According to r2SCAN+rVV10, Sr2ZrCl8 (P-1) has a density of 2.95 g cm⁻³ and a cohesive energy of 4.40 eV per atom.

In the lab, BCN (hexagonal) shows a density of 2.221 g/cm³ (powder, X-ray density, sample 3 of 3, X-ray diffraction). According to PBE, BCN (R3m) has a density of 1.68 g cm⁻³, a formation energy with respect to competing phases of 174 meV atom⁻¹ and a cohesive energy of 7.13 eV per atom.

At the r2SCANh level, MoSiN2 (I-42d) (non-spin-polarized) shows a density of 5.96 g cm⁻³.

At the r2SCAN+U level, NaCoMn2O6 (P1) shows a density of 4.03 g cm⁻³ and a formation energy with respect to competing phases of 7 meV atom⁻¹.